According to r2SCAN+rVV10, Zr2Se(010)/GeS(100) (remark: this method failed a lab check: work of separation) has a work per unit area to separate the interface into two free surfaces of 2.15 J m-2.
Experimentally, CoSi2 on Si has a Schottky barrier for electrons of 0.65 eV (n-type Si) and a Schottky barrier for holes of 0.45 eV (p-type Si). According to r2SCAN with HSE06 band edges, the interface between CoSi2 and Si(110) (remark: this method failed a lab check: a barrier's change on adding atoms) has an electron Schottky barrier of 0.546 eV and a hole Schottky barrier of 0.573 eV.
According to r2SCAN+rVV10, Ag(100)/hexagonal YSi2(10-10), coincidence cell 2 has a work per unit area to separate the interface into two free surfaces of 2.39 J m-2, a smallest cross-interface atomic separation of 2.54 Å and a contact potential difference V_CPD of -0.238 eV.
According to r2SCAN+rVV10 with HSE06 band edges, Ibam Ba2ZnAs2(010) on Pm-3m Ca3SnO(100) has a ΔEv (Ba2ZnAs2 relative to Ca3SnO) of -1.56 eV and a ΔEc (Ba2ZnAs2 relative to Ca3SnO) of -0.684 eV.
At the r2SCAN+rVV10 level, W2B(101)/rhombohedral GeTe(11-20) (remark: this method failed a lab check: work of separation) shows a work per unit area to separate the interface into two free surfaces of 2.73 J m-2.
According to r2SCAN+rVV10, ZnSiAs2(100)/ZnO(11-20) has a work per unit area to separate the interface into two free surfaces of 0.803 J m-2, a smallest cross-interface atomic separation of 1.90 Å and an interface dipole (ID) of 0.311 eV.
At the r2SCAN+rVV10 with HSE06 band edges level, SiO2(100) [I-42d] grown on cubic HfO2(110) shows a ΔEv (SiO2 relative to HfO2) of -0.660 eV and a ΔEc (SiO2 relative to HfO2) of 1.74 eV.
According to r²SCAN, a FeGaMn(201) slab (Pnma, #62) has a specific surface energy of 1.69 J m-2.
At the r2SCAN+rVV10 level, the 2D heterostructure WS2/GaTe shows an Eb of 14.5 meV Å⁻², a separation between the two sheets of 3.65 Å and an interfacial dipole shift of 0.0443 eV.
According to r2SCAN+rVV10 with HSE06 band edges, PtP2(100) grown on WSe2(0001) has a ΔEv (PtP2 relative to WSe2) of -0.692 eV and a ΔEc (PtP2 relative to WSe2) of -0.351 eV.
At the r2SCAN+rVV10 level, Mo2N(100)/Ru(10-10) shows a work per unit area to separate the interface into two free surfaces of 4.47 J m-2, a smallest cross-interface atomic separation of 2.09 Å and a contact potential difference V_CPD of -0.861 eV.
According to r²SCAN, SiW (P213, #198) has a net magnetization of 0.00 μB/atom.
At the r2SCAN+rVV10 level, Sn(100)/Ir(100) shows a work per unit area to separate the interface into two free surfaces of 3.90 J m-2, a smallest cross-interface atomic separation of 2.65 Å and a contact potential difference V_CPD of -1.72 eV.
According to r2SCAN+rVV10, NbBO4(100)/SrTa4O11(10-12) has a smallest cross-interface atomic separation of 1.84 Å.
According to r2SCAN+rVV10 with HSE06 band edges, the 2D heterostructure SnO/MoSeTe (remark: this method failed a lab check: barrier for holes) has a ΔEv (MoSeTe relative to SnO) of 1.11 eV.
At the r2SCAN+rVV10 level, Cu2ZnGeS4(110)/KBr(110), coincidence cell 2 shows a work per unit area to separate the interface into two free surfaces of 0.366 J m-2, a smallest cross-interface atomic separation of 2.41 Å and an interface dipole (ID) of 1.30 eV.
According to r2SCAN+rVV10 with HSE06 band edges, VFeSb(100) grown on CoO(100) has a ΔEv (VFeSb relative to CoO) of 0.334 eV and a ΔEc (VFeSb relative to CoO) of -1.83 eV.
According to r2SCAN+rVV10 with HSE06 band edges, P-3m1 MgAl2C2(0001) on P63/mmc MoSe2(0001) has a ΔEv (MgAl2C2 relative to MoSe2) of 0.982 eV and a ΔEc (MgAl2C2 relative to MoSe2) of 2.11 eV.
At the r2SCAN+rVV10 level, Pt(100)/B6O(10-11), coincidence cell 2 shows a smallest cross-interface atomic separation of 2.07 Å and an interface dipole (ID) of -0.253 eV.
According to r2SCAN+rVV10, Ti3AlC2(0001)/Ni2B(110) has a work per unit area to separate the interface into two free surfaces of 4.84 J m-2, a smallest cross-interface atomic separation of 2.33 Å and a contact potential difference V_CPD of 0.00239 eV.
At the r2SCAN+rVV10 level, SrPd5(10-10)/CaSe(100) shows a smallest cross-interface atomic separation of 2.56 Å and an interface dipole (ID) of 1.99 eV.
According to r2SCAN+rVV10, LaOF(100)/Mg2Si(111) has a work per unit area to separate the interface into two free surfaces of 1.14 J m-2, a smallest cross-interface atomic separation of 2.00 Å and an interface dipole (ID) of -1.81 eV.
According to r2SCAN+rVV10, ZrIr3(100)/cubic C(100), coincidence cell 2 has a smallest cross-interface atomic separation of 1.92 Å.
At the r2SCAN+rVV10 level, rhombohedral BaTiO3(11-20)/PtO2(010), coincidence cell 3 shows a work per unit area to separate the interface into two free surfaces of 1.69 J m-2, a smallest cross-interface atomic separation of 2.00 Å and an interface dipole (ID) of -1.96 eV.
At the r2SCAN+rVV10 with HSE06 band edges level, the 2D heterostructure BN/PtSeTe (remark: this method failed a lab check: barrier for holes) shows a ΔEv (PtSeTe relative to BN) of 1.98 eV.
At the r2SCAN+rVV10 with HSE06 band edges level, the IrO2(100)/MgAl2O4(110) contact (remark: this method failed a lab check: a barrier's change between two metals on one substrate) shows an electron Schottky barrier of 4.81 eV and a hole Schottky barrier of 2.46 eV.
At the r2SCAN+rVV10 level, Nb(110) in contact with Sn-terminated Zr2SnC(0001) shows a reversible work per unit area to separate the interface into two free surfaces of 3.32 J m-2, a min(W_sep, 2γ_metal) of 3.32 J m-2, a contact angle θ of 70.2 deg and a separation between the metal and substrate slabs of 2.38 Å.
According to HSE06 + SOC, the GaN/In0.0625Al0.5Ga0.4375N heterojunction grown on GaN(10−10) (remark: this method failed a lab check: barrier for holes) has a ΔEv (GaN relative to In0.0625Al0.5Ga0.4375N) of 0.145 eV.
At the r²SCAN level, PbGa2O4 (Ama2) shows a net magnetization of 0.00 μB/atom.
At the r2SCAN+rVV10 with HSE06 band edges level, the MnIr(110)/BeTe(110) contact (remark: this method failed a lab check: a barrier's change between two metals on one substrate) shows an electron Schottky barrier of 1.37 eV and a hole Schottky barrier of 1.01 eV.
At the HSE06 + SOC level, the CdS0.8125Te0.1875/GaSb heterojunction grown on GaSb(110) shows a ΔEv (CdS0.8125Te0.1875 relative to GaSb) of -1.42 eV, a computed band gap of CdS0.8125Te0.1875 of 1.38 eV and a computed band gap of GaSb of 0.593 eV.
At the r²SCAN level, AlLa3O6 (Cmc21, #36) shows a r²SCAN adhesion energy per unit area on silver (001) of 0.44 J m-2, a r²SCAN-calculated excess energy per unit area of the interface with Ag(001) of 1.44 J m-2 and an adhesion-to-cohesion ratio for contact with silver (001) at the r²SCAN level of 0.22.